Calculated properties

formula; space group; functional; result
ScTiNi; Pnma, #62; r2SCAN; "free-carrier plasma energy without interband screening 2.32 eV; lowest of the three principal unscreened plasma energies 1.98 eV; energy of the lowest plasmon mode 13.57 eV; solar absorptance α_s (opaque) 47 %; T_lum (film thickness 10 nm) 26 %; spectral width of the indefinite-permittivity range 0.00 eV"
Sc2CuGe2; P4/mbm; r2SCAN; "free-carrier plasma energy without interband screening 3.67 eV; energy of the lowest plasmon mode 16.26 eV; solar absorptance α_s (opaque) 49 %; T_lum (film thickness 10 nm) 27 %; spectral width of the indefinite-permittivity range 0.00 eV; average interband dielectric loss factor ε″ over the 800–2500 nm band 25"
TiAgAl6; P-6m2, #187; r2SCAN; "free-carrier plasma energy without interband screening 5.31 eV; lowest of the three principal unscreened plasma energies 4.22 eV; energy of the lowest plasmon mode 16.04 eV; localised surface plasmon Q factor (−ε_1/ε_2) for 633 nm light 0.13; solar absorptance α_s (opaque) 32 %; T_lum (film thickness 10 nm) 12 %"
Cu3Te2; P21/m, #11; r2SCAN; "free-carrier plasma energy without interband screening 3.45 eV; lowest of the three principal unscreened plasma energies 2.20 eV; energy of the lowest plasmon mode 15.60 eV; solar absorptance α_s (opaque) 56 %; T_lum (film thickness 10 nm) 46 %; spectral width of the indefinite-permittivity range 0.04 eV"
Zr6C3O2; C2/m; r2SCAN; "free-carrier plasma energy without interband screening 3.46 eV; lowest of the three principal unscreened plasma energies 2.83 eV; energy of the lowest plasmon mode 16.57 eV; localised surface plasmon Q factor (−ε_1/ε_2) for 633 nm light 0.30; solar absorptance α_s (opaque) 42 %; T_lum (film thickness 10 nm) 34 %"
CaNiSi; P21/c, #14; r2SCAN; "free-carrier plasma energy without interband screening 2.57 eV; lowest of the three principal unscreened plasma energies 2.00 eV; energy of the lowest plasmon mode 14.11 eV; localised surface plasmon Q factor (−ε_1/ε_2) for 633 nm light 0.07; solar absorptance α_s (opaque) 45 %; T_lum (film thickness 10 nm) 30 %"
ScMg2Cu; I4/mmm; r2SCAN; "free-carrier plasma energy without interband screening 4.74 eV; lowest of the three principal unscreened plasma energies 4.64 eV; energy of the lowest plasmon mode 12.12 eV; localised surface plasmon Q factor (−ε_1/ε_2) for 633 nm light 0.63; solar absorptance α_s (opaque) 34 %; T_lum (film thickness 10 nm) 35 %"
Ag3TeS3; P21/m; r2SCAN; "free-carrier plasma energy without interband screening 2.29 eV; lowest of the three principal unscreened plasma energies 0.57 eV; energy of the lowest plasmon mode 17.28 eV; solar absorptance α_s (opaque) 62 %; T_lum (film thickness 10 nm) 41 %; spectral width of the indefinite-permittivity range 1.07 eV"
FeNi5Al4; P4/mmm, #123; r2SCAN; "free-carrier plasma energy without interband screening 5.89 eV; lowest of the three principal unscreened plasma energies 5.30 eV; energy of the lowest plasmon mode 17.55 eV; localised surface plasmon Q factor (−ε_1/ε_2) for 633 nm light 0.14; solar absorptance α_s (opaque) 39 %; T_lum (film thickness 10 nm) 37 %"
V6WGe; Pm-3, #200; r2SCAN; "free-carrier plasma energy without interband screening 2.44 eV; energy of the lowest plasmon mode 21.68 eV; localised surface plasmon Q factor (−ε_1/ε_2) for 633 nm light 0.15; solar absorptance α_s (opaque) 34 %; T_lum (film thickness 10 nm) 16 %; average interband dielectric loss factor ε″ over the 800–2500 nm band 77"
BiSc2WO8; Cmmm; r2SCAN; "free-carrier plasma energy without interband screening 2.79 eV; lowest of the three principal unscreened plasma energies 0.15 eV; energy of the lowest plasmon mode 1.35 eV; threshold photon energy ħω_ib for interband absorption 2.00 eV; width of the transparency window above the plasmon 0.65 eV; solar absorptance α_s (opaque) 73 %"
SrCu2AlSe4; I-42m; r2SCAN; "free-carrier plasma energy without interband screening 1.93 eV; lowest of the three principal unscreened plasma energies 1.60 eV; energy of the lowest plasmon mode 1.02 eV; width of the transparency window above the plasmon 0.00 eV; solar absorptance α_s (opaque) 77 %; T_lum (film thickness 10 nm) 76 %"